First-principles data

With r2SCAN+U, we obtain for La2FeGeO6 [P-1] an average spin moment per Fe atom including induced moments of 4 μB. Calculations on Ac2(CN2)NI [Cmmm] with DFT-r2SCAN yield a hole effective mass along the c axis of 0.75 mₑ, a hole effective mass along b of 3.8 mₑ and a m*h,a of 6.7 mₑ.